Simulation summary

formula & case & theory & remark & IR intensity gained per cell (single-line equivalent at equal height) [km/mol] \\
\hline
OH-covered monoclinic HfO$_{2}$($\bar{1}$11) (2.3 terminal OH nm⁻², 2.3 bridging OH nm⁻²) & gain peak (mostly the antisymmetric deformation of CH3 bonded to C) in the infrared difference spectrum (after less before, reacting groups only, field normal to the surface, 20 cm-1 line width) of the step OH* + EtSH → SEt* + H2O, 1.3 nm² cell & r2SCAN+rVV10 & not checked against measurements; the product may have lower forms & 5.7 \\
H-saturated Si$_{0.5}$Ge$_{0.5}$(100)-(2×1) with one H per dimerized surface atom & gain peak (mostly the antisymmetric C-H stretch of CH3 bonded to Si) in the infrared difference spectrum (after less before, reacting groups only, field normal to the surface, 20 cm-1 line width) of the step Si-H* + SiMe3(NMe2) → Si-SiMe3* + HNMe2, 1.2 nm² cell & r2SCAN+rVV10 & not checked against measurements; this method's intensities are noisy on Si and Ge, and weak ones by twofold or more; one random arrangement of the alloy; the product may have lower forms & 15 \\